First-principles data

compound, space group, system, method, result
hexagonal close-packed rhodium, -, at 4.5 gigapascals, DFT-r2SCAN, density of states within about 0.2 eV of the Fermi energy 1.594 states/eV per atom; mean Fermi velocity ⟨vF⟩ 3.977 10⁵ m/s
ordered Si₀.₆₂₅Ge₀.₃₇₅, P4̄3m, +1.2% (111) biaxial strain, GLLB-SC, conduction-band effective mass 0.33 mₑ
HfTa₂C₃, P3̄m1, -, SevenNet-0 (machine-learned potential), frequency of the lowest Γ-point optical mode (negative values denote imaginary frequencies) 88.01 1/cm
AgLi₂CuS₂, P6̄m2, at 12 gigapascals, AM05, calculated band gap Eg 0.00 eV